isolated Ag adatom on Zr(0001) at an A step (square microfacet); transition-state theory on r2SCAN+rVV10 with PBEsol's prefactor (remark: this method missed its lab check on barriers; the slab's magnetism may be an artefact); hopping rate per path for step descent at 25 °C: 1200 s⁻¹; hopping rate per path for step descent at 100 °C: 78000 s⁻¹; hopping rate per path for step descent at 250 °C: 9.4e+06 s⁻¹; hopping rate per path for step descent at 400 °C: 1.3e+08 s⁻¹
isolated Ir adatom on Pt(111) at an A step (square microfacet); transition-state theory on r2SCAN+rVV10 with PBEsol's prefactor (remark: this method missed its lab check on barriers; functionals disagree on its spin; the slab's magnetism may be an artefact); hopping rate per path for step descent at 25 °C: 5300 s⁻¹; hopping rate per path for step descent at 100 °C: 290000 s⁻¹; hopping rate per path for step descent at 250 °C: 2.8e+07 s⁻¹; hopping rate per path for step descent at 400 °C: 3.5e+08 s⁻¹
single Cr adatom at a close-packed step on the W(110) surface; transition-state theory on PBEsol with r2SCAN+rVV10's prefactor (remark: the same calculation in r2SCAN+rVV10 missed its lab check on barriers; functionals disagree on its spin); hopping rate per path for step descent at 25 °C: 2.7e-05 s⁻¹; hopping rate per path for step descent at 100 °C: 0.073 s⁻¹; hopping rate per path for step descent at 250 °C: 580 s⁻¹; hopping rate per path for step descent at 400 °C: 85000 s⁻¹
single molybdenum adatom at the B-type step edge, with its triangular microfacet, on osmium (0001); transition-state theory on RPBE with r2SCAN+rVV10's prefactor (remark: the same calculation in r2SCAN+rVV10 missed its lab check on barriers); hopping rate per path for step descent at 25 °C: 13 s⁻¹; hopping rate per path for step descent at 100 °C: 2600 s⁻¹; hopping rate per path for step descent at 250 °C: 1.1e+06 s⁻¹; hopping rate per path for step descent at 400 °C: 3.1e+07 s⁻¹
single tungsten adatom at the B-type step edge, with its triangular microfacet, on ruthenium (0001); transition-state theory on RPBE with PBEsol's prefactor (remark: the same calculation in r2SCAN+rVV10 missed its lab check on barriers; the adatom is metastable, as it's lower once it enters or rearranges the surface); hopping rate per path for step descent at 25 °C: 4e-06 s⁻¹; hopping rate per path for step descent at 100 °C: 0.015 s⁻¹; hopping rate per path for step descent at 250 °C: 180 s⁻¹; hopping rate per path for step descent at 400 °C: 32000 s⁻¹
single bismuth adatom at the B-type step edge, with its triangular microfacet, on iridium (111); transition-state theory on r2SCAN+rVV10 (remark: this method missed its lab check on barriers; the program warned about an electronic state); hopping rate per path for step descent at 25 °C: 87 s⁻¹; hopping rate per path for step descent at 100 °C: 10000 s⁻¹; hopping rate per path for step descent at 250 °C: 2.2e+06 s⁻¹; hopping rate per path for step descent at 400 °C: 4.4e+07 s⁻¹
single Nb adatom at a close-packed step on the Cu(100) surface; transition-state theory on RPBE with r2SCAN+rVV10's prefactor (remark: the same calculation in r2SCAN+rVV10 missed its lab check on barriers; the adatom is metastable, as it's lower once it enters or rearranges the surface; functionals disagree on its spin); hopping rate per path for step descent at 25 °C: 1.2e-06 s⁻¹; hopping rate per path for step descent at 100 °C: 0.0063 s⁻¹; hopping rate per path for step descent at 250 °C: 110 s⁻¹; hopping rate per path for step descent at 400 °C: 24000 s⁻¹